Relaxed structures from a DFT study of a free-standing (001) film of 6 cation layers cut from monoclinic (P21/c) HfO2; with 1 NH3 taken up on each face per 26 Å² cell

They can include metastable forms, forms that only their symmetry keeps from distorting, and reference structures, such as a clean host or a free molecule. Many lattices were held, and may come from another functional. Learned potentials proposed many of the starting structures, and made any amorphous part.

A film (6 H, 12 Hf, 2 N and 24 O atoms), relaxed in r2SCAN+rVV10:
44
Lattice="5.0868 0 0 0 5.1829 0 0 0 31.4" pbc="T T F"
H 4.213 1.603 6.985
H 2.976 3.22 7.714
H 0.01 0.523 7.838
N 4.415 1.285 7.928
O 3.719 3.816 7.861
O 1.16 4.396 8.686
Hf 2.878 0.161 9.098
Hf 0.038 2.89 9.329
O 1.767 1.801 9.563
O 3.56 3.948 10.442
O 4.045 1.26 10.606
O 0.757 3.427 11.31
Hf 2.491 2.386 11.562
Hf 4.703 4.978 12.016
O 1.371 0.819 12.223
O 3.129 3.837 12.993
O 3.641 1.343 13.192
O 0.331 4.368 13.93
Hf 2.082 0.217 14.164
Hf 4.274 2.808 14.6
O 0.938 1.775 14.829
O 2.709 3.935 15.577
O 3.219 1.251 15.78
O 4.989 3.412 16.529
Hf 1.652 2.378 16.758
Hf 3.845 4.969 17.193
O 0.509 0.819 17.43
O 2.289 3.844 18.155
O 2.797 1.348 18.371
O 4.555 4.369 19.14
Hf 1.224 0.207 19.344
Hf 3.436 2.798 19.794
O 0.092 1.766 20.05
O 1.886 3.919 20.717
O 2.374 1.239 20.937
O 4.119 3.347 21.825
Hf 0.79 2.311 22.021
Hf 3.027 5.026 22.269
O 4.79 0.732 22.638
H 0.737 4.645 23.217
O 1.438 3.942 23.272
N 2.172 1.352 23.609
H 2.847 2.038 23.93
H 1.616 1.087 24.415
